Computed values

We ran r²SCAN on r²SCAN+rVV10 geometries on a C atom (in C6H19HfN4; bonded to 3 H and C; one of 2 alike) of the adsorbed product of the step O-Hf(NEtMe)3* + N2H4 → O-Hf(NEtMe)2(NHNH2)* + HNEtMe (earlier: Hf(NEtMe)4 binds at O-H and loses NEtMe as HNEtMe) on α-cristobalite SiO<sub>2</sub>(101) with 4.9 Q³ silanols/nm² (0.61 nm⁻² coverage) (remark: the product may have lower forms) and found that its Bader charge of C (ground state) is 0.06 e, its Bader charge of C (with the core hole, counting its charge) is -1.08 e, its adsorbate's gain of Bader electrons with the core hole (which overstates the charge transfer) is 0.06 and its range of the initial-state C 1s shifts over the like atoms (highest less lowest) is 0.15 eV. We ran r²SCAN on r²SCAN+rVV10 geometries on a C atom (bonded to H and 2 C, and to Si of the surface) of intact adsorbed CoCp(CO)2 on clean (100) surface of silicon with p(2×2) ordering of buckled dimers (0.85 nm⁻² coverage) (remark: partly dissociated, with a bond stretched by over 18%) and found that its Bader charge of C (ground state) is -0.58 e, its Bader charge of C (with the core hole, counting its charge) is -1.29 e and its adsorbate's gain of Bader electrons with the core hole (which overstates the charge transfer) is 0.36. We ran r²SCAN on r²SCAN+rVV10 geometries on a C atom (in C5H15N2Si; bonded to 3 H and N; C-N 1.47 Å; one of 2 alike) of reacted SiMe2(NMe2)2 (split into C5H15N2Si (on Mo) and CH3 (on Mo)) on bare Mo(110) (coverage 0.89 per nm²) (remark: other products may be lower) and found that its Bader charge of C (ground state) is 0.32 e, its Bader charge of C (with the core hole, counting its charge) is -0.80 e, its adsorbate's gain of Bader electrons with the core hole (which overstates the charge transfer) is 0.54 and its range of the initial-state C 1s shifts over the like atoms (highest less lowest) is 0.08 eV. We ran DFT-r2SCAN on the C-H pair (C<sub>O</sub>–H<sub>i</sub>) in monoclinic HfO<sub>2</sub> (charge +3, on the O site with 3 Hf at 2.04 to 2.14 Å, atom: C with 1 H at 1.08 Å, 2 O at 1.44 to 1.46 Å and 3 Hf at 2.35 to 2.71 Å, part of the defect) and found that its Bader charge of C (ground state) is 0.47 e. We ran r²SCAN on r²SCAN+rVV10 geometries on a C atom (bonded to 3 H and Ga, and to Ru of the surface; one of 3 alike) of intact adsorbed GaMe3 on bare Ru(0001) (coverage 0.99 per nm²) (remark: at best metastable, as a reacted form is lower) and found that its Bader charge of C (ground state) is -0.41 e, its Bader charge of C (with the core hole, counting its charge) is -1.22 e and its adsorbate's gain of Bader electrons with the core hole (which overstates the charge transfer) is 0.56.